We ran PBEsol on PdBaSi (P2₁3) (r2SCAN structure) and found that its ρ₀ × λ, isotropic constant electron mean free path is 47.3 ×10⁻¹⁶ Ω m². We ran RPBE on r2SCAN+rVV10 geometries on a wurtzite GaN(0001) capacitor with short-circuited Au(111) electrodes (8 cation planes thick, fcc Au strained to fit the film, abrupt single-domain model) (remark: the same calculation in r2SCAN+rVV10 missed its lab check; includes any change in the interface's bonding) and found that its ferroelectric modulation of the electron barrier height (polarisation away from minus towards the electrode) is 0.75 eV. We ran r2SCAN+rVV10 on a slab model of the orthorhombic Pca21 Hf₀.₅Zr₀.₅O₂ (011) surface (free-standing, 8 cation layers) (polar axis c, Hf and Zr in alternate planes, with 1 HF taken up on each face per 37 Å² cell) (remark: not checked against measurements; includes the effect of the field from its faces' net charge; it may have no barrier to the lower form; only metastable) and found that its surface excess energy per unit area relative to the parent crystal and gaseous HF at 0 K, averaged over both sides is 0.907 J/m2, its E − E_ref (ref.: bulk monoclinic P21/c with isolated HF at 0 K) is 303.8 meV per cation and its ΔE above the lowest-energy configuration found for the same film is 31 meV per cation. We ran HSE06 on near-interface oxygen vacancy in a-ZrO₂/a-SiO₂ (5.6 Å into the amorphous ZrO2 from interface 1, at a site bonded to 3 Zr) (remark: one site in one model; this method missed its lab check) and found that its 91Zr isotropic hyperfine interaction at the main spin-bearing atom, charge state +1 is -103.5 MHz. When the reaction CH3* + H* → CH4(g) (recombinative desorption) at two bonded surface atoms (Ga-CH3 and As-H) on otherwise clean GaAs(111)A-2×2 (1.66 nm² cell) is calculated with r2SCAN+rVV10, the TS distance between the C and H atoms that become bonded is 1.63 Å, the R(Ga-C) in the transition-state geometry, bond broken is 2.14 Å, the R(As-H) in the transition-state geometry, bond broken is 1.78 Å and the lower bound on the imaginary vibrational wavenumber of the transition state is 1010 1/cm. We ran r2SCAN+rVV10//rev-vdW-DF2 on the reaction CNH* → CN* + H* on Si-terminated MnP-type RhSi(011) (axes b < a < c) (remark: not checked against measurements) and found that its reaction energy with each species adsorbed separately is -0.15 eV. When gaseous CoHCl2 (name: dichlorohydridocobalt) is calculated with ωB97X-D3(BJ), the Hirshfeld charge of the cobalt atom is 0.34 e, the Hirshfeld charge of the hydrogen atom is 0.06 e, the net charge on each Cl atom from Hirshfeld population analysis is -0.20 e, the Co Hirshfeld spin population is 2.00, the H Hirshfeld spin population is -0.14 and the spin population (Hirshfeld) of each chlorine atom is 0.07. When the reaction O-H* + MoO2Cl2 → O-MoO2Cl* + HCl at a full inhibitor layer of butyl(dimethylamino)dimethylsilane (bound by SiMe2(nBu)(NMe2) + H* → SiC6H15* + C2H7N; 2.7 per nm²) on amorphous Al₂O₃ surface with an OH density of 7.2 nm⁻² (1.11 nm² cell, gas at 10 Pa) is calculated with transition-state theory on ωB97M-V//r2SCAN+rVV10 (remark: not checked against measurements; one patch of a glass that a learned potential made; the slab has a lower form; with estimated vibrations), the log₁₀ of the net reaction rate per surface site (s⁻¹) at 250 °C, side reactions ignored is -11.5, the log₁₀ of the net reaction rate per surface site (s⁻¹) at 400 °C, side reactions ignored is -9.2 and the log₁₀ of the net reaction rate per surface site (s⁻¹) at 550 °C, side reactions ignored is -7.7.